Simulation summary

crystal & system & functional & remark & estimated outward kinetic energy of the ejected N atom after a recoil of 6.124 eV [eV] & estimated outward kinetic energy of the ejected N atom after a recoil of 6.338 eV [eV] & estimated outward kinetic energy of the ejected N atom after a recoil of 6.79 eV [eV] & estimated outward kinetic energy of the ejected N atom after a recoil of 7.791 eV [eV] \\
\hline
clean Cu(111) + 6.1 N/nm² & recoil ejection of N from the surface, N bonded to 4 Cu atoms of the slab and 0.16 Å lower than the highest atom, initial velocity along the outward normal, 0.66 nm² supercell, T = 0 K & r²SCAN molecular dynamics & not checked against measurements & 0.21 & 0.53 & 1.08 & 2.19 \\